Calculated properties

crystal	symmetry	functional	refractive index at 589 nm with excitons	experiment
Al2SiO5	Cmcm	HSE06+BSE	1.785	Al2SiO5 (fibrolite (sillimanite), Pnma): refractive index = 1.665 (at 589 nm, mean of principal indices)